Within DFT (PBEsol), the (10-10) surface of TiNi2 in P63/mmc (8.1 Å film) is found to have a surface energy γ of 2.4 J/m².
Within DFT (PBEsol), the Fe2Ni (100) surface in Pnma (thickness t = 10.0 Å) is found to have a surface energy γ of 2.7 J/m².
Within rev-vdW-DF2, the ZnAl (110) surface in P4/mmm (thickness t = 6.0 Å) (remark: doubtful: it includes the strain energy of another functional's geometry) is found to have a surface energy γ of 1.0 J/m².
the Fr2Zn2Te3 (010) surface in C2/m (thickness t = 4.5 Å) was studied in r²SCAN+D3(BJ) (remark: doubtful: the cells may differ in a second way, such as a distortion that only some of them made, so their differences needn't come from the stated change), where its surface energy γ equals 0.2 J/m².